DFT results

Within r2SCAN meta-GGA, AgPtAuO4 [P2/m] is found to have a bulk modulus of 47 GPa. Hf₂CoCuSn₂ [P4̄m2] (temperature: 300) was studied in r2SCAN meta-GGA, where its lattice thermal conductivity in its best direction at 300 K by the Boltzmann equation in r2SCAN equals 13.84 W/(m K), its mean lattice thermal conductivity with one isotope of each element at 300 K by the Boltzmann equation in r2SCAN equals 13.48 W/(m K), its share of the heat-carrying phonons' scattering that is by four-phonon collisions at 300 K by the Boltzmann equation in r2SCAN equals 3.2 %, its free path beyond which half of the heat is carried at 300 K by the Boltzmann equation in r2SCAN equals 76.3 nm, its lattice thermal conductivity along a at 300 K by the Boltzmann equation in r2SCAN equals 13.84 W/(m K) and its lattice thermal conductivity along b at 300 K by the Boltzmann equation in r2SCAN equals 13.84 W/(m K). Within PBEsol, with HSE06's band energies, ordered Ge₀.₇₅Si₀.₂₅ [P4̄m2] is found to have an acoustic phonons' share of the holes' resistance, to the nearest 5% of 40 %, a momentum relaxation time of holes of 330 fs, a hole mobility along c, where the crystal is tetragonal, trigonal or hexagonal of 1800 cm²/(V s), a hole mobility from full matrix elements, along the best axis of 1900 cm²/(V s), a size of the Seebeck coefficient with 10¹⁸ holes per cm³, by that model of 320 μV/K and a holes' density-of-states mass on HSE06's bands of 0.34 mₑ. Within r²SCAN+rVV10, HgS (mercury sulfide) [Pnma] is found to have a net moment of 0.0 μB per atom.